Within DFT-r2SCAN, Rh3CoRu3Ti [Pmm2] (remark: doubtful: it includes the strain energy of another functional's geometry) is found to have a mixing energy relative to Rh3Co4Ti and Rh3Ru4Ti in the Pmm2 structure of 39.42 meV atom⁻¹.